First-principles data

formula	space group	case	functional	remark	result
h-boron nitride	No. 194	Ir_B	r2SCAN+rVV10 with HSE06 band edges	-	highest stable charge 2 e; lowest stable charge -3 e
bare Cu(111) slab	-	reaction [C2H5O]* + Ru(EtCp)2 → EtCp* + [C2H5O]Ru(EtCp) (Ru(EtCp)2 = bis(ethylcyclopentadienyl)ruthenium) at a full inhibitor layer of ethanol (bound by EtOH → C2H5O* + ½ H2; 4.7 per nm²), less one molecule per cell,, in-plane cell area 1.48 nm²	rev-vdW-DF2//r2SCAN+rVV10	not checked against measurements; a lower path may exist; an inhibitor lifts off the surface, over an unknown barrier; from a constrained structure, not a true saddle	transition-state energy (relative to the separated reactants) 2.02 eV; activation barrier (from the adsorbed state) 2.66 eV
surface dissociation of adsorbed P2 to 2 adsorbed P atoms on the silicon-terminated (10-12) facet of TaSi2	-	-	harmonic transition-state theory on r2SCAN+rVV10//rev-vdW-DF2	the same calculation in rev-vdW-DF2 missed its lab check on barriers; the surface itself rearranges	log10 of the forward rate constant in s⁻¹ (200 °C) 5.3; log10 of the forward rate constant in s⁻¹ (300 °C) 6.6; log10 of the forward rate constant in s⁻¹ (400 °C) 7.6
wurtzite aluminium nitride	-	Au_Al, q = +1, 3 unpaired spins	r2SCAN	-	distance from Au to N (the 4 nearest N) 2.12 Å; stretching force constant between Au and N (the 4 nearest N) 5.3 eV/Å²
Al(acac)(CH3)2 adsorbed on Al-terminated θ-CuAl2(001)	-	acac: acetylacetonate	optB88-vdW//rev-vdW-DF2	the same calculation in rev-vdW-DF2 missed its lab check on binding energies	harmonic free energy of adsorption at 10 Pa (200 °C) -0.55 eV; harmonic free energy of adsorption at 10 Pa (300 °C) -0.21 eV; harmonic free energy of adsorption at 10 Pa (400 °C) 0.12 eV
amorphous Ga-Zn oxide (Ga:Zn = 2:1)	-	O atom (bonded to 2 Ga and 2 Zn; 3.39 Å from the defect) at an O vacancy (charge 0; the missing O was bonded to 3 Ga; nearest metals Ga at 1.6 Å, Ga at 1.7 Å, Ga at 2.4 Å, Ga at 2.8 Å and Zn at 3.1 Å)	HSE06 on r2SCAN geometries	such values missed their lab check; a learned potential made the glass; includes a lasting rearrangement of the glass	quadrupole coupling C_Q of ¹⁷O -3.61 MHz
the reaction AlBrCl3* → AlCl3* + Br* on Al-terminated Al3Ta(110)	-	-	RPBE//rev-vdW-DF2	this method puts whole depositions too far uphill	reaction energy (each species adsorbed separately) -0.43 eV
nickel monoaluminide	No. 221	Hf substituting for Ni at the (110) antiphase boundary, displacement vector 1/2[1-11], after lateral displacement from the ideal structure	PBEsol on r2SCAN geometries	not checked against measurements	segregation energy (on the site nearest the fault plane, negative if bound) -0.796 eV